ZrSr2Cl8 [C2/c] by r2SCAN+rVV10 -> cell volume per atom 29.1 A^3/atom
AlHSe [P-6m2] by r2SCAN+rVV10 -> cell volume per atom 17.8 A^3/atom